Simulation summary

With DFT-PBEsol, we obtain for the (11-20) surface of Zn2SSe (space group R3m) (3.9 Å film) a mean distance to the nearest neighbour of 2.278 Å, a distance between the film's outermost nuclei of 2.490 Å and a shortest distance between two atoms of 2.240 Å.